| crystal | space group | case | theory | remark | result |
|---|---|---|---|---|---|
| monoclinic gallium aluminum sulfide (GaAlS3) | Cc, No. 9 | - | r2SCAN | signs depend on the cell's orientation | d11 coefficient for second-harmonic generation -5.31 pm/V; d31 coefficient for second-harmonic generation -5.23 pm/V; d32 coefficient for second-harmonic generation -4.65 pm/V; d33 coefficient for second-harmonic generation 4.18 pm/V; d12 coefficient for second-harmonic generation 2.69 pm/V; d13 coefficient for second-harmonic generation 1.83 pm/V |
| monoclinic MnBO3 | C2/c, No. 15 | at 300 K | r²SCAN+U | - | median speed of heat-carrying phonons along the lowest-κ direction 2.4 km s⁻¹; median heat-carrier lifetime in the least thermally conductive direction 5.4 ps |
| orthorhombic ZnSr2SbP | Cmc21, No. 36 | - | r²SCAN+rVV10 | - | E_f -1.07 eV atom⁻¹ |
| SrV4O9 | P4/n | at 300 K | r²SCAN+U | - | cutoff frequency for 50% of the phonon heat transport 59 1/cm; cutoff frequency for 90% of the phonon heat transport 253 1/cm |
| monoclinic mercury zinc selenide (HgZnSe2) | Cm, No. 8 | - | r²SCAN+rVV10 and r²SCAN | - | elastic modulus c44 24.7 GPa; elastic modulus c55 20.6 GPa; elastic modulus c66 14.2 GPa; elastic modulus c15 2.1 GPa; elastic modulus c25 6.1 GPa; elastic modulus c35 -9.1 GPa |
| BaSr4S5 | Immm | holes | HSE06 with spin–orbit coupling | - | thermopower at 300 K for a doping level of 1e+18 cm⁻³ 546 uV/K; thermopower at 300 K for a doping level of 1e+19 cm⁻³ 350 uV/K; thermopower at 300 K for a doping level of 1e+20 cm⁻³ 178 uV/K; thermopower at 300 K for a doping level of 1e+21 cm⁻³ 87 uV/K |
| tetragonal SnZn2SiP4 | I-4, No. 82 | - | r²SCAN with spin–orbit coupling | - | intrinsic electrical conductivity divided by the relaxation time at 900 K 0.00094 ×10¹⁸ per Ω m s |
| Sr2Zn2O2TeS | P3m1 | holes | HSE06 with spin–orbit coupling | - | maximum PF/τ at 300 K 4.5 ×10¹⁰ W/(m K² s); maximum PF/τ at 600 K 7.8 ×10¹⁰ W/(m K² s); maximum PF/τ at 900 K 11 ×10¹⁰ W/(m K² s) |